Calculated properties

## TcF4 in I-42m
DFT-r2SCAN results
formation energy from the elements: -2.36 eV atom⁻¹

## Sc$_4$OsCl$_5$ in C2/m
DFT-r2SCAN results
formation energy from the elements: -1.72 eV atom⁻¹

## Tl2Sr2CoO7 in P-421m
DFT-r2SCAN results
formation energy from the elements: -1.57 eV atom⁻¹

## UAu$_2$Be$_2$ in Fmmm
DFT-PBE results
formation energy from the elements: -0.11 eV atom⁻¹

## elpasolite Rb$_2$NaYbF$_6$
DFT-PBEsol results
formation energy from the elements: -3.13 eV atom⁻¹

## MgIn$_2$SiP$_4$ in Pmn2$_1$
DFT-r2SCAN results
formation energy from the elements: -0.45 eV atom⁻¹

## CaSn$_3$Se$_4$ in Pm-3m
r²SCAN+rVV10 results
formation energy from the elements: -0.92 eV atom⁻¹

## CsHgSbTe$_3$ in P2$_1$/m
r²SCAN+rVV10 results
formation energy from the elements: -0.50 eV atom⁻¹

## SrP2O6 in C2
DFT-r2SCAN results
formation energy from the elements: -2.67 eV atom⁻¹
observed: SrP2O6 (phase not stated): formation enthalpy = -587.5 kcal/mol, or -2.831 eV/atom (derived from vapour pressure data, Knudsen effusion)

## bcc chromium metal
DFT-r2SCAN results
formation energy from the elements: 0.00 eV atom⁻¹

## Hf$_2$Nb$_2$BC$_3$ in P4/mmm
DFT-r2SCAN results
formation energy from the elements: -0.85 eV atom⁻¹

## double perovskite Ba$_2$MnReO$_6$
DFT-PBE results
formation energy from the elements: -2.19 eV atom⁻¹

## MnSeS in F-43m
r²SCAN+rVV10 results
formation energy from the elements: -0.74 eV atom⁻¹

## PdHg2Pb2 in P4/mnc, no spin
DFT-r2SCAN results
formation energy from the elements: -0.10 eV atom⁻¹

## NaLi$_2$NbO$_4$ in I-42m
DFT-r2SCAN results
formation energy from the elements: -2.52 eV atom⁻¹

## IrLi6O6Rb in R-3m
DFT-r2SCAN results
formation energy from the elements: -1.74 eV atom⁻¹